{"formula": "aqueous [Ru(NH3)5(H2O)]²⁺ ion", "case": "S = 0 state in an octahedral environment", "xc": "ωB97M-V/SMD//B3LYP-D4 with no outer waters", "lowest Wiberg bond order from Ru to ammonia": 0.36, "highest Wiberg bond order from Ru to ammonia": 0.42, "Wiberg bond order from Ru to water": 0.23}
{"formula": "gas-phase reaction Al(OtBu)3 → Al(OtBu)2 + OtBu", "xc": "PBE0-D3(BJ)", "Al-O distance to the leaving ligand in the reactant [Å]": 1.683, "total Wiberg-Mayer bond order to the leaving ligand": 0.80, "relaxed force constant of the bond that breaks [N/m]": 408, "Bader charge on the leaving ligand in the reactant [e]": -0.84, "electronic dissociation energy to unrelaxed fragments [kJ/mol]": 481}